DFT results

Task: estimate the PW91 result for a free-standing 2D crystal of cadmium(II) selenide (CdSe).
Answer: ionization potential 5.2 eV

Q: What does PBE give for a free-standing 2D crystal of antimony tritelluride (Sb2Te3)?
A: The ionization potential is 5.0 eV.

Q: What does PBE give for a sheet of Pb2Si2S4TeSe3 (remark: doubtful)?
A: The ionization potential is 4.9 eV.

Task: estimate the WC result for a free-standing 2D crystal of Bi2PbSe4 (+3% uniaxial strain in its plane, at right angles to a shortest lattice vector, other dimensions held).
Answer: ionization potential 6.1 eV

Q: What does PBE give for a free-standing 2D crystal of Mo3S5Te (+2% biaxial strain in its plane) (remark: doubtful)?
A: The ionization potential is 5.2 eV.

Task: estimate the HSE06 result for a free-standing 2D crystal of ZnCdBr4.
Answer: ionization potential 8.0 eV

Q: What does LDA give for a free-standing 2D crystal of GeBiSbSe4 (remark: doubtful)?
A: The ionization potential is 5.9 eV.

Q: What does PBE0@PBE give for a free-standing 2D crystal of gallium(II) telluride (GaTe) (-1% biaxial strain in its plane)?
A: The ionization potential is 5.5 eV.

Q: What does PBE give for a free-standing 2D crystal of HgCdBr4 (+3.2% uniaxial strain in its plane, at right angles to a shortest lattice vector)?
A: The ionization potential is 7.0 eV.

Task: estimate the HSE06 result for a free-standing 2D crystal of SnSSe (+1.6% biaxial strain in its plane) (remark: doubtful).
Answer: ionization potential 7.0 eV

Q: What does PBEsol give for a sheet of CrGaS2Cl2 (on the lattice of CrGaS2Br2) (remark: doubtful)?
A: The ionization potential is 6.1 eV.

Task: estimate the PBE result for a free-standing 2D crystal of WTeSe (remark: doubtful).
Answer: ionization potential 4.8 eV